According to r2SCAN+rVV10, Mg3Pd3Zn2 (R3m) (remark: 50% if the elements aren't told apart) has a fraction of the Wulff shape covered by the predominant {hkl} family of 29 %.

At the r2SCAN+rVV10 level, a (10-11)-oriented hexagonal PaZr2 surface (P-6m2, no. 187) shows a surface energy of 1.70 J/m^2.

According to DFT-r2SCAN, a (3 1 -1)-oriented monoclinic HfTiC surface (C2/m, no. 12) has a surface energy of 1.95 J/m^2.

According to DFT-r2SCAN, a neutral Y vacancy in Y4AgS2 (Cmcm) has a change in total cell magnetization due to one vacancy of 0.00 Bohr magnetons.

According to DFT-HSE06, wolframite-type scandium niobate has a formation energy of the most stable exchange antisite pair of 0.93 eV.

According to the RPA on the rivals' mixture (on r2SCAN's orbitals), triclinic MgCl6 (P-1, no. 2) has an E_RPA(compound) − E_RPA(competing phases) of 60 meV atom⁻¹.

At the DFT-r2SCAN level, orthorhombic BiCd2O2(AsO4) (Cmc2_1, no. 36) (without spin polarization) shows a mass per unit volume of 7.15 g cm⁻³ and an atomization energy per atom of 3.85 eV per atom.

At the r2SCANh level, triclinic Ba15SnTe8O40 (P1, no. 1) shows an average volume per atom of 15.7 Å³/atom.